First-principles data

At the HSE level, a C–C defect pair (C_B–C_B) in zinc-blende BN (charge -1, spin 1/2, about C1 symmetry, nucleus: B with 4 N at 1.47 to 1.58 Å, 2.86 Å from the atom with the most spin) (remark: this charge is never the stable one; in a test radical the isotropic part was over 25% off the all-electron value) shows an isotropic ¹¹B hyperfine coupling constant of -8.95 MHz and a dipolar hyperfine coupling T of ¹¹B (A∥ = a_iso + 2T) of 1.57 MHz.